{"formula": "BiInSe3", "sg": "R3m", "xc": "derived from AMSET without the carriers' screening of phonons (r2SCAN's bands fitted to HSE06's, with spin-orbit coupling), and from the phonons' Boltzmann equation (r2SCAN+rVV10)", "p-type zT_max at 600 K with κ_lat extrapolated from 300 K": 0.374}
{"formula": "HfGe2O6", "sg": "#162", "xc": "r2SCAN+rVV10", "computed band gap E_g [eV]": 4.59}
{"formula": "Nb2S", "sg": "#12", "xc": "isotropic Eliashberg theory in r2SCAN", "isotropic Eliashberg T_c [K]": 3.7}
{"formula": "CaH2P2O7", "sg": "C2/c", "xc": "r2SCAN+rVV10", "heat of formation [eV/atom]": -2.36}
{"formula": "RbCuO2", "sg": "Cmcm", "case": "(110) surface", "xc": "r2SCAN+U", "valence band maximum below the vacuum level [eV]": 3.77}
{"formula": "TiMnZnGa", "sg": "#47", "xc": "r²SCAN", "K_0 [GPa]": 104}
{"formula": "Sc6TeSe2", "sg": "#14", "xc": "r²SCAN", "mass per unit volume [g/cc]": 4.46, "energy relative to competing phases [meV per atom]": 165, "cohesive energy E_c [eV/atom]": 4.46, "density of states at the Fermi energy [per eV per atom]": 0.74}
{"formula": "cubic Mg2Si", "xc": "Boltzmann equation in the hybrid HSE06", "fractional contribution of the wave-like channel to κ_ph at T = 300 K (BTE, HSE06 force constants) [%]": 1.22, "κ_L,max/κ_L,min at 300 K (HSE06, BTE)": 1.00, "lattice thermal conductivity along the least conductive direction at 300 K (BTE, HSE06) [W/(m·K)]": 11.63, "avg. phonon linewidth/frequency (300 K, BTE, HSE06) [%]": 1.54, "average κ_L at 300 K (HSE06, BTE) [W/(m·K)]": 11.63, "κ_l,avg (HSE06, T = 300 K, grain size 20 nm) [W/(m·K)]": 5.09, "experiment": "thermal conductivity = 7.91 W/(m K)"}
{"formula": "Ba2CoO4", "sg": "#14", "xc": "r2SCAN+U", "heat of formation [eV/atom]": -2.26}
{"formula": "CaPbZr2O6", "sg": "#1", "xc": "r²SCAN", "mass per unit volume [g/cc]": 6.32, "energy relative to competing phases [meV per atom]": 40, "cohesive energy E_c [eV/atom]": 6.46}
{"formula": "Ho4HfIr5", "sg": "#123", "xc": "r²SCAN", "ħω_p (r²SCAN) [eV]": 4.16, "r2SCAN resistivity of a square wire of width 8 nm at 300 K [micro-ohm cm]": 13.3, "phonon contribution to the resistivity at 77 K (Ziman formula, r2SCAN meta-GGA) [micro-ohm cm]": 2.04, "Drude mean free time of electrons at 300 K from the r2SCAN functional [fs]": 28.2, "temperature coefficient of resistivity (TCR) due to electron-phonon scattering at 300 K [% per K]": 0.346, "r2SCAN electrical resistivity anisotropy ratio (max/min)": 2.03}
{"formula": "In3GaO6", "sg": "#146", "xc": "r²SCAN", "mass per unit volume [g/cc]": 7.13, "energy relative to competing phases [meV per atom]": 43, "cohesive energy E_c [eV/atom]": 4.58}
{"formula": "Sn2SiTe6", "sg": "#15", "xc": "r2SCAN+rVV10", "computed band gap E_g [eV]": 0.77}
{"formula": "forsterite (Mg2SiO4)", "case": "temperature: 300", "xc": "Boltzmann equation in the hybrid HSE06", "average κ_L at 300 K (HSE06, BTE) [W/(m·K)]": 9.47, "lattice thermal conductivity along the least conductive direction at 300 K (BTE, HSE06) [W/(m·K)]": 5.60, "κ_L,max/κ_L,min at 300 K (HSE06, BTE)": 2.17, "avg. phonon linewidth/frequency (300 K, BTE, HSE06) [%]": 1.36, "fractional contribution of the wave-like channel to κ_ph at T = 300 K (BTE, HSE06 force constants) [%]": 5.66, "experiment": "thermal conductivity = 3.3 W/(m K) (forsterite, ceramic)"}
{"formula": "AuPb3", "sg": "#121", "xc": "r²SCAN", "RMS Fermi velocity v_F,rms [10⁵ m/s]": 5.93}
{"formula": "La2Ru2Si2C", "sg": "#12", "xc": "r²SCAN", "K_0 [GPa]": 106}